Calculated properties

Formula  Space group  Theory  Result  measured
KHTe  Amm2  r²SCAN+rVV10  net magnetic moment μ 0.0 μB per atom  -
LiIr2Sb  I4/mmm  DFT (r2SCAN)  volume per atom 15 Å^3/atom  -
K2BrCl5  P21/c  HSE06, on the structure from r²SCAN+rVV10  HSE06 electronic dielectric constant 3.01  -
NaAgBr2  R-3m  DFT (r2SCAN)  E_f -1.1 eV/atom  -
LiMn2FeO6  R3  hybrid DFT (HSE06)  volume per atom 9 Å^3/atom  -
RbCaI3  Cmcm  DFT (r2SCAN)  Wigner coherence term as a fraction of the total lattice thermal conductivity at 300 K (r2SCAN, Boltzmann transport) 17 %; r2SCAN Boltzmann-transport lattice thermal conductivity anisotropy (highest/lowest direction) at 300 K 2.40; four-phonon scattering rate of heat-carrying phonons normalized to their total rate at 300 K (Boltzmann equation, r2SCAN functional) 23 %  -
chalcopyrite copper gallium diselenide  -  DFT (r2SCAN)  E_f -0.6 eV/atom  formation enthalpy -316.6 kJ/mol
Ta3MoC4  Pm-3m  DFT (r2SCAN)  E_f -0.5 eV/atom  -